Within r2SCAN, LaMnSi in P4/nmm is found to have a magnetic polarization (J = μ_0M) from r2SCAN of 0.00 T.

Within r2SCAN, MnWF5 in I-4 is found to have a magnetic polarization (J = μ_0M) from r2SCAN of 0.00 T.

Within r2SCAN, MnOsIrGa in F-43m is found to have a magnetic polarization (J = μ_0M) from r2SCAN of 0.00 T.

antiperovskite MgCo3C in Pm-3m was studied in r2SCAN, where its magnetic polarization (J = μ_0M) from r2SCAN equals 0.00 T.